Calculated properties

DFT-PBEsol run on Sc2AlN3 in C2/c, +0.5% biaxial strain in the (100) plane finished: unit-cell parameter a = 5.296 Å, b-axis length = 9.315 Å, unit-cell edge length c = 5.339 Å, density = 4.238 g/cm^3, mean nearest-neighbour distance = 2.132 Å, shortest Al–X distance (X in the first shell) = 2.094 Å